crystal & space group & case & method & computed band gap [eV] \\
\hline
Pd$_{3}$Ti$_{2}$ (001) & Cmcm, #63 & 9.1-Å-thick slab & r²SCAN & 0.00 \\
ordered Zr$_{0.5}$Ti$_{0.5}$N & R-3m, #166 & - & RPBE & 0.00 \\